We ran DFT (r2SCAN) on Ca2Ir5B4 (Fmmm) and found that its elastic constant C44 is 100 GPa, its elastic constant C55 is 100 GPa and its elastic constant C66 is 91.9 GPa.
We ran DFT (r2SCAN) on LaCu6Au6 (Immm) and found that its average volume per atom is 16.0 A^3/atom.
We ran r2SCAN shifted to the HSE06 gap on SrEuF4 (P4/mmm) and found that its ordinary refractive index at 589 nm is 1.57 and its refractive index at 589 nm for light polarized along c is 1.55.
We ran DFT (r2SCAN) on URu₂Zn (P4/mmm) and found that its bare plasma frequency ω_pl is 3.61 eV, its square root of the mean-square Fermi velocity is 4.05 ×10⁵ m/s, its bulk resistivity × electron mean free path is 17.9 ×10⁻¹⁶ Ω m², its smallest intraband plasma frequency is 3.07 eV, its largest principal plasma frequency is 4.48 eV and its ρλ product along the best axis is 11.8 ×10⁻¹⁶ Ω m².
When La₃ZnAlS₇ (P6₃) is calculated with DFT (r2SCAN), the ratio of bulk to shear moduli (K/G) is 2.04, the longitudinal acoustic velocity is 4.74 km s⁻¹, the transverse wave speed c_T is 2.58 km s⁻¹, the mean sound speed is 2.88 km s⁻¹, the T_D is 300 K and the theoretical minimum κ_L is 0.68 W/m·K.
When Cs₂AgHgCl₆ (I4/mmm) is calculated with r2SCAN+rVV10 shifted to the HSE06 gap, the refractive index extrapolated to infinite wavelength is 2.85, the ε_∞ is 8.10, the refractive index at 589 nm is 2.25, the Δn(λ → ∞) is 0.750, the birefringence at a wavelength of 589 nm is 0.352 and the photon energy hν at the 1 per micron onset of direct absorption is 1.00 eV.
When anti-Th3P4-type La₄Sb₃ is calculated with r2SCAN+rVV10, the reflectance at 450 nm is 37 %, the reflectance at 550 nm is 31 %, the reflectance at 633 nm is 29 % and the reflectance at 650 nm is 31 %.
We ran r2SCAN+rVV10 on Cs₂KGdAt₆ (Fm3̄m) and found that its energy separation between the spin-up and spin-down valence band maxima is 0.01 eV and its spin splitting between the conduction band edges is 0.70 eV.
When Y2NiRh3 (R-3m) is calculated with DFT (r2SCAN), the elastic constant C11 is 248 GPa, the elastic constant C12 is 120 GPa, the elastic constant C13 is 106 GPa, the elastic constant C33 is 256 GPa, the elastic constant C44 is 46.5 GPa and the elastic constant C14 is 10.5 GPa.
We ran DFT (r2SCAN) on BaSr₇Nb₈O₂₄ (Pm3̄m) and found that its interband contribution to ε_2 at 0.5 eV is 1.3, its interband contribution to ε_2 at 0.75 eV is 0.35, its interband contribution to ε_2 at 1 eV is 0.14, its interband contribution to ε_2 at 1.25 eV is 0.06, its interband contribution to ε_2 at 1.5 eV is 0.03 and its interband contribution to ε_2 at 2 eV is 0.01.
When C₉H₂₀N₂O₄ (P2₁) is calculated with r2SCAN + SOC, the spin splitting of the valence band is 1 meV and the spin splitting of the conduction band is 0.00 meV.
When Ca₂Cu₂Ge (C2/c) is calculated with DFT (r2SCAN), the reflectance at 450 nm is 52 %, the reflectance at 550 nm is 57 %, the reflectance at 633 nm is 58 % and the reflectance at 650 nm is 58 %.
When TlMgMnBr₅ (C2/c) is calculated with r2SCAN+U+rVV10 shifted to the HSE06 gap, the refractive index at 34° from [001] at a wavelength of 589 nm is 1.93, the refractive index n along [010] at λ = 589 nm is 1.98 and the index of refraction at 589 nm along a principal axis tilted 55° from a is 1.99.
We ran DFT (r2SCAN) on Zr₂FePt₃Si₄ (P4̄m2) and found that its magnetic moment per atom is 0.06 Bohr magnetons per atom.
When Sc2ZrCu9 (R-3m) is calculated with DFT (r2SCAN), the average volume per atom is 14.1 A^3/atom.
When YbTc2O8 (P-3m1) is calculated with r2SCAN+rVV10, the μ_0M is 0.001 T and the spin polarization at E_F is -80 %.